With WC, we obtain for BeCd3Te3S [Cm, No. 8] an E_form of -0.44 eV per atom.
Calculations on Cs2KRbAu2P2 [Pm, No. 6] (at 2 GPa) with LDA yield a theoretical lowest direct band-gap energy E_dir of 0.602 eV.
Calculations on V2Al [Cmcm, No. 63] with r2SCAN yield a lowest zone-center optical phonon frequency (negative if imaginary) of 164.9 1/cm.
Calculations on PtSSe [P2/m, No. 10] with r²SCAN+D3(BJ) yield a unit-cell edge length a of 5.247 Å, a b of 3.628 Å, a lattice constant c of 6.288 Å, a crystallographic density D_x of 8.493 g cm⁻³, a mean nearest-neighbor separation of 2.426 Å and a mean nearest-neighbour (NN) distance of sulfur for a coordination number of 3 of 2.392 Å.
Calculations on CuGa3As2Te2 [P-4m2] with LDA yield a volume of 24.1 Å3/atom.
Calculations on Sc2Ni3Rh3B4 [Cmmm, No. 65] with r2SCAN yield an E_form of -0.60 eV per atom.
Calculations on Sc4TiVNi6 [C2/m, No. 12] (lattice fixed to that of Sc4TiVPd6) with r2SCAN yield a theoretical E_gap of 0.00 eV.
With mBEEF, we obtain for MgScCu [Cmcm, No. 63] (remark: doubtful: it includes the strain energy of another functional's geometry) an E_form of -0.20 eV per atom.
Calculations on GaAlSe2 [P-6m2] (on the lattice of GaAlTe2) with PET-OMAD-S+D3(BJ) (machine-learned potential) (remark: without LO-TO splitting) yield a highest phonon wavenumber at q = 0 (without LO–TO splitting) of 417 1/cm.
Calculations on MoGeO2 [R-3m, No. 166] (-3% uniaxial deformation along [11-20], cell otherwise fixed) with PBEsol (remark: doubtful) yield a density of states N(E) averaged over approximately E_F ± 0.2 eV of 0.324 states/eV per atom and an E_strain of 9.674 meV per atom.
Calculations on aluminum niobate [P2/c, No. 13] with LDA yield an electron effective mass of 1.36 m0.
Calculations on K2PtSe2 [Immm] with PBEsol yield a static dielectric constant of 10.2.